Calculated properties

Compound  System  Theory  Substitution energy [eV]
body-centered cubic K  substitutional strontium (Sr_{K}), on 1 of 32 sublattice sites  MACE-MPA-0 (machine-learned potential)  0.42